DFT results

A Zr atom (in C7H10NZr; bonded to N and 6 C, and to 2 O of the surface) of the adsorbed product of the step O-Zr(C5H5)(NMe2)2* → O-Zr(C5H5)(NMeCH2)* + HNMe2 (earlier: ZrCp(NMe2)3 binds at O-H and loses NMe2 as HNMe2) on OH-terminated m-ZrO2(-111) (4.5 bridging OH nm⁻²) (coverage 0.75 per nm²) was studied in r2SCAN ΔSCF on r2SCAN+rVV10 geometries (remark: its lab check passed, but had no case like this; the product may have lower forms; less sure for a transition metal in a compound), where its Zr 3d5/2 relative binding energy (substrate line set to zero) equals -1.20 eV, its Zr 3d5/2 BE shift from the substrate line (initial-state part only) equals -1.10 eV and its Zr 3d5/2 core-level shift from the substrate line (final-state part only) equals -0.10 eV.